formula  space group  functional  width of the fully spin-polarized energy window below the VBM [eV]  energy separation between the spin-up and spin-down conduction band minima [eV]
UPbCl6  P-31c, #163  r2SCAN+U  0.75  0.98